Crystal & Space group & Theory & Permittivity at 633 nm (ε1) & Permittivity at 633 nm (ε2) \\
\hline
BaIr4B4 & P42/n, No. 86 & r2SCAN & 9.6 & 16 \\
Sr3Ag4Ge2 & C2/m, No. 12 & r2SCAN & -8.6 & 18 \\